1. InC (P63/mmc), (0001) surface, 7.5 Å film: PBEsol surface energy per unit area 0.64 J m-2
2. Mg2Zn3O5 (R3m), neutral Zn vacancy (site 1 of 3), 30-atom cell: PBE+D3 total spin magnetic moment of the cell 1.999 Bohr magnetons, maximum site-projected spin moment 0.410 Bohr magnetons